amorphous Al2O3 with 7.2 OH per nm², reaction O-[C4H12NSi]* + Mo(NtBu)2(NMe2)2 → O-Mo(NtBu)2(NMe2)* + [C4H12NSi]NMe2 (Mo(NtBu)2(NMe2)2 = bis(tert-butylimido)bis(dimethylamido)molybdenum) at a full inhibitor layer of bis(dimethylamino)dimethylsilane (bound by SiMe2(NMe2)2 + H* → SiC4H12N* + C2H7N; 1.8 per nm²), 1.11 nm² cell by HSE06-D3(BJ)//r2SCAN+rVV10 (remark: not checked against measurements; one patch of a glass that a learned potential made; the separated products may be too high; the slab has a lower form) -> reaction energy from the separated reactants to the separated products 0.21 eV
N(CH3)2(a) → CH3NCH2(a) + H(a) on CoSi(100)-Co/Si by optB88-vdW//rev-vdW-DF2 (remark: not checked against measurements) -> reaction energy for separately adsorbed reactants and products 0.32 eV
reaction O2* → 2 O* on Ru(0001) precovered with 1.3 dmbd per nm², 1.59 nm² cell, dmbd: 2,3-dimethylbutadiene by optB88-vdW//rev-vdW-DF2 (remark: not checked against measurements; an adsorbed state may be short-lived) -> reaction energy for separately adsorbed reactants and products -3.91 eV
reaction Co(iPr-amd)2* + O* → Co(iPr-amd)* + CH3CH(CH3)NC(CH3)(O)NCH(CH3)CH3* on Co(0001), iPr-amd: N,N'-diisopropylacetamidinate by r2SCAN+rVV10//rev-vdW-DF2 (remark: this method puts whole depositions too far uphill) -> reaction energy for separately adsorbed reactants and products 0.36 eV
hydroxylated m-ZrO2(-111) slab carrying 4.5 bridging OH per nm², reaction O-H* + MoO2Cl2 → O-MoO2Cl* + HCl at a full inhibitor layer of butanethiol (bound by BuSH + OH* → C4H9S* + H2O; 3.0 per nm²), less one molecule per cell,, 1.33 nm² cell by r2SCAN+rVV10 (remark: not checked against measurements; the separated products may be too high) -> reaction energy from the separated reactants to the separated products -0.45 eV
pristine Mo(110) surface, reaction TiCl3* → TiCl2* + Cl* (further dissociation; following TiCl4 → TiCl3* + Cl*; the grafted Ti is bonded to three Mo of the surface), 1.12 nm² cell by RPBE//r2SCAN+rVV10 (remark: not checked against measurements) -> reaction energy -0.01 eV, reaction energy for forming the product at the most favourable site found -0.23 eV
methylated a-SiO2 representing SiOCH, with surface densities of 2.8 nm⁻² for Si-CH3 and 1.4 nm⁻² for OH, reaction O-H* + SiH(NMe2)3 → O-SiH(NMe2)2* + HNMe2 (SiH(NMe2)3 = tris(dimethylamino)silane), 1.45 nm² cell by r2SCAN+rVV10 (remark: not checked against measurements; one patch of a glass that a learned potential made; the gaseous product is hardly bound there; the slab may have a lower form) -> adsorbed-product state energy with respect to the isolated reactants -0.68 eV
step c-[CH2CH2CH2CH2CH2](ad) → c-[CH2CH2CH2CH2CH](ad) + H(ad) on the Si-terminated (011) facet of PtSi (b < a < c) by rev-vdW-DF2 (remark: not checked against measurements) -> reaction energy for separately adsorbed reactants and products -1.10 eV
CCHC_ads → CHC_ads + C_ads on TiSi2(131) (C54 structure, Si/Ti termination, a < b < c) by r2SCAN+rVV10//rev-vdW-DF2 (remark: not checked against measurements; the surface itself rearranges) -> reaction energy for separately adsorbed reactants and products 0.60 eV
Ta(CH3CH(CH2)CH3)Cl4* dissociation to TaCl4* and CH3CH(CH2)CH3* on Al-terminated Al3Ta(110) by RPBE//rev-vdW-DF2 (remark: this method puts whole depositions too far uphill; the program warned about an electronic state) -> reaction energy for separately adsorbed reactants and products -0.99 eV
reaction Rh(acac)3* → Rh(CH3C(O)CC(CH3)O)(acac)2* + H* on Al/Rh-terminated RhAl(110), acac: acetylacetonate by RPBE//rev-vdW-DF2 (remark: this method puts whole depositions too far uphill; the surface itself rearranges; close to its periodic image, so may depend on the cell's size) -> reaction energy for separately adsorbed reactants and products -0.88 eV
BBB(ads) → B2(ads) + B(ads) on Al-terminated γ-TiAl(110) by RPBE//rev-vdW-DF2 (remark: not checked against measurements) -> reaction energy for separately adsorbed reactants and products 0.84 eV
bond scission of adsorbed NHN that gives N2* and H* on copper (111) by r2SCAN+rVV10//rev-vdW-DF2 (remark: not checked against measurements) -> reaction energy for separately adsorbed reactants and products -1.49 eV
dissociation of adsorbed SiCl3F into adsorbed SiCl3 and an adsorbed F atom on Si-terminated IrSi(011) (axes b < a < c) by RPBE//rev-vdW-DF2 (remark: not checked against measurements) -> reaction energy for separately adsorbed reactants and products -1.15 eV
the reaction MoO2Br* → MoOBr* + O* on Si-terminated Mo3Si(110) by rev-vdW-DF2 (remark: this method puts whole depositions too far uphill) -> reaction energy for separately adsorbed reactants and products 0.16 eV
the reaction CH2* + O* → CH* + OH* on Ir(211) by rev-vdW-DF2 (remark: not checked against measurements) -> reaction energy for separately adsorbed reactants and products -0.11 eV